Sc₂ZrIn in P4/mmm, #123 was studied in r²SCAN, where its ΔEf equals -0.32 eV atom⁻¹.
Within r²SCAN, W₂RuIr in Pmma, #51 is found to have a ΔEf of -0.11 eV atom⁻¹.